First-principles data

At the rev-vdW-DF2 level, atomic fluorine adsorbed on the Si-terminated (112) surface of tetragonal WSi2 with 16.9 preadsorbed silicon atoms per nm² (cell cross-section 1.24 nm^2) (remark: the surface itself rearranges; the layer rearranges into a lower form than its reference; the layer has a lower arrangement that the search missed) shows a net Bader charge on the adsorbate of -0.86 e, a work function change on adsorption of 0.08 eV and a highest harmonic wavenumber of the adsorbate of 620 cm-1.

At the PBEsol level, the band of the Si-O stretch of OH bonded to Si (mixed with the bend of OH bonded to Si; motion of the slab's own bonds; the lower in wavenumber of 2 such; 3 modes per cell) at the reacting site before the step O-H* + MoO2Cl2 → O-MoO2Cl* + HCl on Si0.5Ge0.5(100), with OH on each dimer's Si and H on its Ge, on alternate sides of the row (1.2 nm² cell) (remark: one random arrangement of the alloy) shows a mean length of the stretching bonds of 1.670 Å.

At the HSE06 level, a N–Ti defect pair (NO–TiHf) in ferroelectric orthorhombic hafnium oxide (charge 0, spin 1/2, on the O site with 3 Hf at a mean 2.10 Å, about C1 symmetry, nucleus: O with 3 Hf at 2.11 to 2.21 Å and 1 Ti at 2.28 Å, 2.68 Å from the atom with the most spin) (remark: this charge is never the stable one; the electron may be partly the host's own) shows a principal ¹⁷O hyperfine value (smallest in size) of -12.4 MHz, a principal ¹⁷O hyperfine value (middle in size) of -12.6 MHz, a principal ¹⁷O hyperfine value (largest in size) of -30.8 MHz and a core-polarization part of the isotropic ¹⁷O hyperfine coupling of 4.72 MHz.

According to optB88-vdW//rev-vdW-DF2, the step MoO2Cl2* + Al* → MoO2Cl* + AlCl* on Mo(110) with a preadsorbed Al coverage of 14.3 nm⁻² (cell cross-section 1.12 nm^2) (remark: the same calculation in rev-vdW-DF2 missed its lab check on clean surfaces' barriers; the barrier may be too low, as DFT didn't follow the whole path; the clean surface was searched harder than the layer) has an energy of the transition state less that on the clean surface, both relative to the gas of 1.48 eV.

At the r2SCAN with semicore states level, an O atom (bonded to 3 Ga at 1.87 to 1.98 Å) in amorphous phase of In-Ga-Zn-O with 1:4:1 cation stoichiometry (defect-free, melt-quenched sample 4) (remark: such values missed their lab check; a learned potential made the glass) shows a quadrupole coupling C_Q of ¹⁷O of 5.88 MHz.

According to LDA, perovskite NaTaO3 ((110) film at +2% biaxial strain, space group Pna21, pseudocubic axes a ≤ b) (remark: the same calculation in PBEsol on the r2SCAN+rVV10 structure missed its lab check) has an optical permittivity along a of 5.32, an optical permittivity along b of 5.32 and an optical permittivity along c of 5.33.

According to HSE06-D3(BJ)//r2SCAN+rVV10 with a CCSD(T) cluster correction, the etch step (*N)2(*NH)SiH + HF(g) + H2O(g) → (*N)2(*NH)SiF + H2(g) + H2O(g) (HF replacing H, with H2O as the proton's relay) on (0001) surface of β-Si3N4 terminated by NH2 (6.0 nm⁻²) and NH (6.0 nm⁻²) (supercell cross-section 1.50 nm²) (remark: not checked against measurements) has a co-adsorption energy of both molecules before reaction (negative if bound) of -1.30 eV.

At the RPBE//r2SCAN+rVV10 level, the reaction SiF4(g) → SiF3* + F* (dissociative adsorption; SiF3 goes to the Ge rest atom and F to the Ge adatom) at an adatom and the nearest rest atom (bare Ge and bare Ge) on clean Ge(111)-2×2 with adatoms (1.66 nm² cell) (remark: r2SCAN+rVV10 missed its lab check on barriers; a higher saddle may lie on the way) shows an activation barrier (from the adsorbed state) of 0.97 eV, a transition-state energy (relative to the separated reactants) of 1.10 eV, a reverse barrier of 0.69 eV and an overall barrier (largest rise from any state to a later one) of 1.10 eV.

According to LAK on r2SCAN geometries, an H atom (of a hydroxyl; nearest O at 0.965 and 2.56 Å; its O has In at 2.21 Å (which has 6 O), In at 2.22 Å (6 O), Ga at 2.23 Å (5 O)) at interstitial H (charge +1; as a hydroxyl; nearest metals Ga at 2.6 Å, In at 2.7 Å, In at 2.7 Å, Ga at 3.0 Å and Zn at 3.4 Å) in InGaZnO4 with an amorphous structure (remark: such values missed their lab check, which had only other elements; a learned potential made the glass; includes a lasting rearrangement of the glass) has a quadrupole coupling C_Q of ²H of 0.307 MHz and a field-gradient asymmetry η of 0.03.

According to r2SCAN+rVV10, an adsorbed niobium cluster of 5 atoms on clean distorted cubic TaN(100) (best structure from the search, no reaction with the substrate) (remark: this method missed its lab check; rests on an intact structure that is metastable against reacting with the surface; the slab's magnetism may be an artefact; a soft, vacancy-free slab, unlike the real crystal) has a binding energy per atom against isolated adatoms (positive if bound) of 1.52 eV, an energy to detach one atom as an isolated adatom of 1.49 eV, an energy per atom relative to the bulk metal of 1.13 eV, a binding energy per atom against free atoms (positive if bound) of 5.63 eV and an energy to split into adsorbed clusters of 3 and 2 atoms of 2.51 eV.

According to DD-r2SCAN, a B interstitial (B_i) in carbon (Fd-3m, No. 227) (total spin moment of 0 μB in the -1 charge state and 1 μB in the -2 charge state, with a metastable structure in the -1 charge state) (remark: the same atoms are lower as another defect) has a mass-weighted displacement ΔQ between the charge states (-1/-2) of 0.74 amu^½ Å and a largest displacement of an atom between the charge states (-1/-2) of 0.09 Å.

According to r2SCAN+rVV10//rev-vdW-DF2, the surface reaction Co(CH2CHCH2)(ads) + H(ads) → Co(ads) + CH3CHCH2(ads) on Co/Si-terminated CoSi2(110) (remark: the same calculation in rev-vdW-DF2 missed its lab check; the saddle is only one stage's, and another may be higher; DFT didn't follow the whole path) has an activation barrier from the separately adsorbed reactants of 0.58 eV.

At the rev-vdW-DF2 level, the sublimation Y2(OtBu)2(C5H5)4(s) → Y2(OtBu)2(C5H5)4(g) (hypothetical molecular crystal isostructural with its erbium counterpart, space group P21/c, 2 formula units per primitive cell) (remark: this method missed its lab check on differences between like compounds) shows a change in zero-point energy on sublimation of -2.3 kJ/mol.

At the PW6B95-D3(BJ)//ωB97X-D3(BJ) level, the homogeneous gas reaction WCl5 + SiHCl → W(SiHCl2)Cl4 (bond insertion) (remark: the same calculation in ωB97M-V missed its lab check on transition metals' reaction enthalpies; strong spin-orbit coupling is left out; the bond is only partly broken in the product) shows a reaction enthalpy at 298 K of -220.4 kJ/mol.

At the r2SCAN on HSE06 geometries level, a Ga–La defect pair (GaHf–LaZr) in ordered Hf0.5Zr0.5O2 (Pc, No. 7) (polar orthorhombic phase, Hf and Zr in alternate (001) planes, charge -1, spin 1/2, about C1 symmetry, nucleus: O with 1 Ga at 1.93 Å, 1 Zr at 2.10 Å, 1 O at 2.13 Å and 1 La at 2.43 Å, 2.13 Å from the atom with the most spin) (remark: this charge is never the stable one) shows a net spin on the atom (in its Voronoi cell) of 0.425 electrons.

According to r2SCAN+rVV10, the ligand transfer F* + AlCl3 → Cl* + AlFCl2, which hands Cl to a top Hf atom (originally bonded to 6 F) on HfF4(100) surface (1.52 nm^2 surface supercell) (remark: not checked against measurements) has an energy of the most strongly bound state found (relative to the separated reactants) of -2.22 eV and a reaction energy (from the most strongly bound state found to the separated products) of 2.22 eV.

At the DD-r2SCAN level, an In–O defect pair (In_Ga–O_i) in beta-gallium oxide (C2/m, No. 12) (lowest-energy structure taken separately for each charge) (remark: the pair may not be bound; not checked against measurements) shows a transition level above valence band (+1/0) of 2.10 eV, a pressure coefficient of the transition level's height above the valence band (+1/0) of -6 meV/GPa and a pressure coefficient of the transition level's depth below the conduction band (+1/0) of 51 meV/GPa.

At the r2SCAN+rVV10 level, the reaction O-As(NMe2)2* + H2O → O-As(NMe2)(OH)* + HNMe2 (co-reactant's ligand exchange; following O-H* + As(NMe2)3 → O-As(NMe2)2* + HNMe2; the grafted As is bonded to one O of the surface) on α-cristobalite SiO2(101) with 4.9 single silanols per nm² (1.63 nm² cell) (remark: not checked against measurements; includes a rearrangement after desorption) shows a desorption energy of the gaseous product of -0.10 eV.

At the PBEsol on r2SCAN+rVV10 geometries level, a freestanding (001)-oriented ZrO2 thin film 6 cation layers thick, cut from the ferroelectric orthorhombic Pca2_1 phase (polarization along c, 1×2 surface cell, positive and negative polar surfaces bearing 2 OH⁻ and 2 H⁺ respectively, Ga-doped (2 on Zr sites, with 1 O vacancy, per 53 Å² cell), dopants in the surface cation layer on the negative side) (remark: not checked against measurements) shows a solution energy (taking up β-Ga2O3 and giving off monoclinic ZrO2) of -0.046 eV per Ga.

At the r2SCAN level, an O atom (bonded to 4 Ga; to 3 Ga without the defect; 2.65 Å from the defect) at an O vacancy holding two H (charge 0; as two H on metals; the missing O was bonded to 3 Ga; nearest metals Ga at 1.8 Å, Ga at 2.1 Å, Ga at 2.2 Å, Zn at 3.4 Å and Ga at 3.5 Å) in amorphous Ga-Zn oxide (Ga:Zn = 2:1) (remark: not checked against measurements; a learned potential made the glass; with the core hole its sign may differ) shows an initial-state O 1s binding-energy shift (relative to its element's mean in the defect-free film) of 0.63 eV and an initial-state O 1s binding-energy shift (relative to the same atom without the defect) of 0.21 eV.

According to r2SCAN on HSE06 geometries, a Cl–Sr defect pair (ClO–SrZr) in monoclinic zirconia (P21/c, No. 14) (charge -2, spin 1/2, on the O site with 3 Zr at a mean 2.09 Å, about C1 symmetry, nucleus: Zr with 6 O at 2.03 to 2.30 Å and 1 Cl at 2.49 Å, with the most spin) (remark: not checked against measurements) has a quadrupole coupling eQVzz/h of ⁹¹Zr of 37.9 MHz.

At the r2SCAN molecular dynamics level, one impact of a neutral 5 eV H atom on clean (110)-oriented tungsten surface (θ = 0° from the surface normal, impact parameter b = 0.87 Å (W, top layer) and 0.84 Å (W, depth 2.1 Å), T_slab = 0 K, depth = 0 at the topmost host atom, negative above) (remark: one trajectory, not a mean; leaves out the loss to the electrons, which may be larger) shows a kinetic energy of the slab (at 0.3 fs) of 0.00 eV, a kinetic energy of the slab (at 2.1 fs) of 0.00 eV, a kinetic energy of the slab (at 3.8 fs) of 0.00 eV, a kinetic energy of the slab (at 5.7 fs) of 0.00 eV, a kinetic energy of the slab (at 6 fs) of 0.01 eV and a kinetic energy of the slab (at 7.8 fs) of 0.05 eV.

At the ωB97M-V/SMD//B3LYP-D4 level, acetic acid-induced In–P scission in In(OH)2(H2O)-PH2 (a cluster mimicking InP) in aqueous medium (3 additional explicit water molecules, 1 M etchant, pathway in which the metal first binds the incoming group) (remark: this method missed its lab check; includes the metal's uptake of water; the metal may hold too few waters) shows an electronic energy of the fourth transition state relative to the separated reactants (In-O breaks) of -52.1 kJ/mol, an electronic energy of the fourth intermediate relative to the separated reactants (with the bond whole and a new group other than water on the metal) of -66.7 kJ/mol, an electronic energy of the fifth transition state relative to the separated reactants (In-P breaks) of -60.0 kJ/mol and an electronic energy of the product complex relative to the separated reactants of -75.9 kJ/mol.

At the r2SCAN level, a Cl interstitial (Cl_i) in Nb4N3 (I4/mmm, No. 139) (in equilibrium with Cl2 at 1 bar, compound phases excluded) (remark: not checked against measurements) shows a log10 of the solubility in Cl atoms per host atom (100 °C) of -39.8, a log10 of the solubility in Cl atoms per host atom (400 °C) of -24.5 and a log10 of the solubility in Cl atoms per host atom (800 °C) of -17.4.

According to r2SCAN, defect complex of an oxygen vacancy and an added hydrogen atom near the a-HfO2/a-In2O3 heterointerface (d_int = 5.4 Å (in a-HfO2, from interface #1)) (remark: one site in one model; the defect moves or rebonds away from this site; a lower structure may be missing; the passivant doesn't stay bonded at the defect; includes a wider rearrangement of the stack; not checked against measurements) has a binding energy (positive if bound) relative to a free H atom (Fermi level at the VBM of amorphous In2O3) of 4.48 eV, a binding energy (positive if bound) relative to a free H atom (Fermi level at mid-gap of amorphous In2O3) of 3.91 eV and a binding energy (positive if bound) relative to a free H atom (Fermi level at the CBM of amorphous In2O3) of 3.35 eV.

At the harmonic transition-state theory on rev-vdW-DF2 level, the reaction CH3CH(CH3)OH* → CH3C(CH3)OH* + H* on Ru(0001) precovered with 0.6 p-cymene per nm² (1.59 nm² cell, cymene: p-cymene) (remark: this method missed its lab check on clean surfaces' barriers; any barrier to entering the layer is left out; may be too fast, as any rise to the separated fragments isn't counted) shows a log10 of the reaction probability per collision from the gas (300 °C, if the layer doesn't block it) of -3.5.

According to r2SCAN+rVV10, beryllium-doped wurtzite ZnO (8.33% of cation sites) ((0001) epitaxial film, 0% biaxial strain, alloy modeled by one Zn44Be4O48 SQS) has a mean Bader charge of Be of 1.76 e.

At the r2SCAN ΔSCF on r2SCAN+rVV10 geometries level, a C atom (in C7H9Mn; bonded to 3 H and C) of the adsorbed product of the step Si-H* + Mn(EtCp)2 → Si-Mn(EtCp)* + EtCpH on Si(100)-(2×1), with one H on each dimer atom (coverage 0.85 per nm²) (remark: not checked against measurements; the free molecule's spin state is unsure; the product may have lower forms) shows a core-level C 1s binding-energy shift (relative to C bonded to 4 H in gaseous CH4) of -0.94 eV, an initial-state part of the C 1s shift (relative to C bonded to 4 H in gaseous CH4) of 0.89 eV and a final-state (screening) part of the C 1s shift (relative to C bonded to 4 H in gaseous CH4) of -1.83 eV.

At the ωB97M-V/SMD//B3LYP-D4 with no outer waters level, aqueous [Ga(C3H4N2)3(H2O)3]³⁺ (octahedral, singlet, ligand bound by 3 ring N, protonated at ring N ×3; ligand, in any protonation state: imidazole) shows an intrinsic atomic orbital charge on Ga of 1.25 e, a mean intrinsic atomic orbital charge per imidazole ligand of 0.35 e, a mean intrinsic atomic orbital charge per water ligand of 0.23 e and an intrinsic atomic orbital charge on the most positive H of 0.446 e.

At the RPBE on r2SCAN geometries level, vacancy-mediated migration of Ge in AlSc (Pm-3m, No. 221) (Al sublattice, paired with V_Al, rich limits at the elemental references or the onset of spontaneous vacancy formation, other compounds not considered) (remark: the same calculation in r2SCAN missed its lab check; the whole cell distorts, so it may depend on the cell's size; an upper bound; diffusion in real samples may be far faster) shows an activation energy of diffusion with equilibrium vacancies (Sc-rich) of 2.56 eV and an activation energy of diffusion with equilibrium vacancies (Al-rich) of 3.42 eV.

According to r2SCAN, titanium aluminide (P4/mmm, No. 123) (L1_0 structure, deformed only along the normal to (110), lattice in the plane held) (remark: past the first instability in r2SCAN) has an in-plane normal stress (along [001], at the highest stress, positive in tension) of 16.7 GPa, an in-plane normal stress (perpendicular to [001] in the plane, at the highest stress, positive in tension) of 11.5 GPa, a shortest Ti-Ti distance (among the unstrained crystal's neighbours, at the highest stress) of 2.81 Å, a longest Ti-Ti distance (among the unstrained crystal's neighbours, at the highest stress) of 3.65 Å, a shortest Al-Al distance (among the unstrained crystal's neighbours, at the highest stress) of 2.81 Å and a longest Al-Al distance (among the unstrained crystal's neighbours, at the highest stress) of 3.65 Å.

At the r2SCAN level, the 12 O atoms (those within 4 Å of the defect) at an O vacancy (charge 0; the missing O was bonded to 3 In and 1 Ga; nearest metals In at 1.7 Å, In at 2.0 Å, In at 2.4 Å, Ga at 2.4 Å and Ga at 3.4 Å) in amorphous In-Ga oxide (In:Ga = 1:1) (remark: not checked against measurements; a learned potential made the glass) shows a mean initial-state O 1s binding-energy shift (relative to the same atoms without the defect) of 0.12 eV.